Relaxed structures from a DFT study of AsH3 adsorbed on bare GaAs(110)

They can include metastable forms and reference structures, such as a clean host or a free molecule. Learned potentials proposed many of the starting structures, and made any amorphous part.

A slab (As31Ga30H3), relaxed in r2SCAN+rVV10 with the first 24 atoms held:
64
Lattice="11.9803 0 0 0 11.2952 0 0 0 25" pbc="T T F"
As 1.997 1.584 5
As 5.99 1.583 5.001
As 9.984 1.584 5
As 1.997 7.231 5
As 5.99 7.231 5
As 9.984 7.231 5
Ga 0 0.397 5.671
Ga 3.993 0.396 5.671
Ga 7.987 0.396 5.671
Ga 0 6.044 5.671
Ga 3.993 6.044 5.671
Ga 7.987 6.044 5.671
Ga 1.996 2.787 7.159
Ga 5.99 2.787 7.159
Ga 9.984 2.787 7.159
As 0 4.211 7.239
As 3.993 4.21 7.239
As 7.987 4.21 7.239
Ga 1.997 8.434 7.158
Ga 5.99 8.434 7.159
Ga 9.984 8.434 7.158
As 0 9.858 7.238
As 3.994 9.858 7.238
As 7.987 9.858 7.238
As 1.997 1.43 9.229
As 5.991 1.43 9.232
As 9.985 1.429 9.231
Ga 3.995 5.641 9.234
Ga 7.986 5.646 9.231
Ga 11.976 5.651 9.229
As 1.997 7.076 9.228
As 5.989 7.079 9.231
As 9.981 7.084 9.232
Ga 0.002 11.291 9.234
Ga 3.995 11.293 9.235
Ga 7.987 11.291 9.234
As 0.002 4.215 11.217
As 3.996 4.193 11.221
As 7.982 4.203 11.218
As 0.004 9.861 11.236
As 3.991 9.874 11.222
As 7.983 9.861 11.235
Ga 1.991 2.781 11.3
Ga 5.991 2.764 11.315
Ga 9.985 2.793 11.296
Ga 2.01 8.443 11.288
Ga 5.978 8.444 11.295
Ga 9.984 8.444 11.3
Ga 7.978 0.406 12.801
Ga 11.977 0.413 12.796
Ga 4.004 6.027 12.778
Ga 8.005 6.034 12.78
Ga 11.977 6.045 12.784
Ga 3.976 0.263 12.973
As 1.984 1.606 13.45
As 2.009 7.219 13.443
As 6.002 7.212 13.445
As 5.982 1.579 13.467
As 9.977 1.595 13.457
As 9.988 7.236 13.463
As 3.783 10.191 15.212
H 4.503 8.927 15.593
H 2.412 9.839 15.711
H 4.211 11.047 16.374

A slab (As31Ga30H3), relaxed in r2SCAN+rVV10 with the first 24 atoms held:
64
Lattice="11.9803 0 0 0 11.2952 0 0 0 25" pbc="T T F"
As 1.997 1.584 5
As 5.99 1.583 5.001
As 9.984 1.584 5
As 1.997 7.231 5
As 5.99 7.231 5
As 9.984 7.231 5
Ga 0 0.397 5.671
Ga 3.993 0.396 5.671
Ga 7.987 0.396 5.671
Ga 0 6.044 5.671
Ga 3.993 6.044 5.671
Ga 7.987 6.044 5.671
Ga 1.996 2.787 7.159
Ga 5.99 2.787 7.159
Ga 9.984 2.787 7.159
As 0 4.211 7.239
As 3.993 4.21 7.239
As 7.987 4.21 7.239
Ga 1.997 8.434 7.158
Ga 5.99 8.434 7.159
Ga 9.984 8.434 7.158
As 0 9.858 7.238
As 3.994 9.858 7.238
As 7.987 9.858 7.238
Ga 7.982 0.002 9.228
As 1.996 1.431 9.231
As 5.987 1.436 9.232
As 9.984 1.428 9.228
Ga 0.001 5.646 9.236
Ga 3.993 5.643 9.235
Ga 7.989 5.643 9.235
As 1.998 7.077 9.231
As 5.992 7.077 9.231
As 9.984 7.078 9.229
Ga 0.001 11.288 9.233
Ga 3.993 11.294 9.231
As 3.99 4.213 11.235
As 7.991 4.214 11.236
As 11.979 4.226 11.222
As 0.003 9.84 11.22
As 3.988 9.85 11.218
As 7.989 9.863 11.217
Ga 1.985 2.796 11.294
Ga 5.991 2.796 11.3
Ga 9.997 2.795 11.288
Ga 1.997 8.412 11.315
Ga 5.991 8.441 11.296
Ga 9.978 8.429 11.3
Ga 0.011 0.379 12.777
Ga 4.012 0.386 12.779
Ga 7.984 0.397 12.784
Ga 3.985 6.053 12.801
Ga 7.983 6.061 12.796
Ga 11.963 5.91 12.973
As 2.009 1.564 13.445
As 9.996 1.571 13.443
As 9.972 7.253 13.45
As 5.995 1.588 13.463
As 1.988 7.227 13.467
As 5.984 7.242 13.457
As 11.771 4.535 15.209
H 0.495 3.259 15.579
H 10.398 4.201 15.716
H 0.239 5.379 16.373

A slab (As31Ga30H3), relaxed in r2SCAN+rVV10 with the first 24 atoms held:
64
Lattice="11.9803 0 0 0 11.2952 0 0 0 25" pbc="T T F"
As 1.997 1.584 5
As 5.99 1.583 5.001
As 9.984 1.584 5
As 1.997 7.231 5
As 5.99 7.231 5
As 9.984 7.231 5
Ga 0 0.397 5.671
Ga 3.993 0.396 5.671
Ga 7.987 0.396 5.671
Ga 0 6.044 5.671
Ga 3.993 6.044 5.671
Ga 7.987 6.044 5.671
Ga 1.996 2.787 7.159
Ga 5.99 2.787 7.159
Ga 9.984 2.787 7.159
As 0 4.211 7.239
As 3.993 4.21 7.239
As 7.987 4.21 7.239
Ga 1.997 8.434 7.158
Ga 5.99 8.434 7.159
Ga 9.984 8.434 7.158
As 0 9.858 7.238
As 3.994 9.858 7.238
As 7.987 9.858 7.238
As 1.995 1.429 9.231
As 5.99 1.43 9.23
As 9.982 1.43 9.231
Ga 0.001 5.647 9.232
Ga 3.992 5.641 9.234
Ga 7.992 5.65 9.229
As 1.998 7.079 9.231
As 5.99 7.075 9.229
As 9.986 7.084 9.232
Ga 0.001 11.291 9.235
Ga 3.992 11.293 9.235
Ga 7.985 11.291 9.234
As 0.005 4.204 11.218
As 3.991 4.192 11.22
As 7.985 4.215 11.218
As 0.004 9.861 11.235
As 3.995 9.874 11.221
As 7.983 9.862 11.236
Ga 1.996 2.765 11.314
Ga 5.995 2.78 11.302
Ga 9.983 2.794 11.296
Ga 2.009 8.444 11.294
Ga 5.977 8.443 11.287
Ga 9.983 8.444 11.3
Ga 0.008 0.406 12.801
Ga 7.99 0.413 12.796
Ga 3.983 6.026 12.777
Ga 7.99 6.045 12.784
Ga 11.962 6.034 12.78
Ga 4.008 0.262 12.973
As 1.985 7.212 13.445
As 5.978 7.219 13.442
As 2.004 1.581 13.466
As 6.001 1.603 13.451
As 9.989 1.595 13.457
As 9.979 7.236 13.463
As 4.173 10.171 15.2
H 3.462 8.891 15.538
H 5.539 9.833 15.725
H 3.702 10.998 16.367

A slab (As31Ga30H3), relaxed in r2SCAN+rVV10 with the first 24 atoms held:
64
Lattice="11.9803 0 0 0 11.2952 0 0 0 25" pbc="T T F"
As 1.997 1.584 5
As 5.99 1.583 5.001
As 9.984 1.584 5
As 1.997 7.231 5
As 5.99 7.231 5
As 9.984 7.231 5
Ga 0 0.397 5.671
Ga 3.993 0.396 5.671
Ga 7.987 0.396 5.671
Ga 0 6.044 5.671
Ga 3.993 6.044 5.671
Ga 7.987 6.044 5.671
Ga 1.996 2.787 7.159
Ga 5.99 2.787 7.159
Ga 9.984 2.787 7.159
As 0 4.211 7.239
As 3.993 4.21 7.239
As 7.987 4.21 7.239
Ga 1.997 8.434 7.158
Ga 5.99 8.434 7.159
Ga 9.984 8.434 7.158
As 0 9.858 7.238
As 3.994 9.858 7.238
As 7.987 9.858 7.238
As 1.998 1.43 9.231
As 5.991 1.431 9.23
As 9.985 1.43 9.232
Ga -0.001 5.646 9.232
Ga 3.989 5.65 9.229
Ga 7.989 5.641 9.234
As 1.994 7.084 9.232
As 5.99 7.075 9.228
As 9.983 7.079 9.23
Ga 0 11.291 9.234
Ga 3.996 11.291 9.234
Ga 7.989 11.293 9.235
As 3.996 4.215 11.218
As 7.99 4.193 11.222
As 11.976 4.202 11.219
As 3.998 9.861 11.236
As 7.985 9.874 11.222
As 11.977 9.861 11.234
Ga 1.998 2.793 11.296
Ga 5.985 2.781 11.301
Ga 9.985 2.764 11.316
Ga 1.998 8.444 11.299
Ga 6.004 8.442 11.287
Ga 9.972 8.444 11.294
Ga 3.99 0.413 12.795
Ga 11.971 0.404 12.801
Ga 0.02 6.034 12.779
Ga 3.991 6.045 12.784
Ga 7.998 6.029 12.778
Ga 7.97 0.262 12.973
As 6.003 7.221 13.443
As 9.997 7.213 13.444
As 1.99 1.594 13.457
As 5.978 1.605 13.45
As 9.975 1.578 13.467
As 2.002 7.237 13.463
As 7.78 10.186 15.213
H 8.502 8.923 15.593
H 6.41 9.837 15.717
H 8.213 11.043 16.374

A slab (As31Ga30H3), relaxed in r2SCAN+rVV10 with the first 24 atoms held:
64
Lattice="11.9803 0 0 0 11.2952 0 0 0 25" pbc="T T F"
As 1.997 1.584 5
As 5.99 1.583 5.001
As 9.984 1.584 5
As 1.997 7.231 5
As 5.99 7.231 5
As 9.984 7.231 5
Ga 0 0.397 5.671
Ga 3.993 0.396 5.671
Ga 7.987 0.396 5.671
Ga 0 6.044 5.671
Ga 3.993 6.044 5.671
Ga 7.987 6.044 5.671
Ga 1.996 2.787 7.159
Ga 5.99 2.787 7.159
Ga 9.984 2.787 7.159
As 0 4.211 7.239
As 3.993 4.21 7.239
As 7.987 4.21 7.239
Ga 1.997 8.434 7.158
Ga 5.99 8.434 7.159
Ga 9.984 8.434 7.158
As 0 9.858 7.238
As 3.994 9.858 7.238
As 7.987 9.858 7.238
Ga 3.994 0.002 9.229
As 1.996 1.433 9.231
As 5.992 1.432 9.232
As 9.985 1.429 9.231
Ga 3.994 5.642 9.235
Ga 7.986 5.645 9.233
Ga 11.978 5.648 9.231
As 1.997 7.078 9.231
As 5.989 7.079 9.232
As 9.982 7.081 9.231
Ga 0.002 11.291 9.233
Ga 7.987 11.292 9.233
As 0 4.211 11.221
As 3.995 4.203 11.227
As 7.984 4.205 11.224
As 0.003 9.858 11.231
As 3.993 9.866 11.215
As 7.985 9.858 11.23
Ga 1.994 2.784 11.305
Ga 5.99 2.775 11.312
Ga 9.984 2.789 11.299
Ga 2.003 8.438 11.299
Ga 5.985 8.437 11.301
Ga 9.984 8.438 11.302
Ga 7.984 0.4 12.796
Ga 11.978 0.404 12.793
Ga 4.001 6.038 12.791
Ga 7.996 6.041 12.785
Ga 11.977 6.043 12.787
Ga 3.984 0.342 12.873
As 1.99 1.594 13.459
As 5.988 1.58 13.469
As 9.981 1.589 13.46
As 2 7.222 13.455
As 5.999 7.225 13.459
As 9.986 7.234 13.463
H 4.072 9.933 14.258
H 2.366 10.353 15.569
As 3.742 9.739 15.747
H 4.342 11.092 16.104
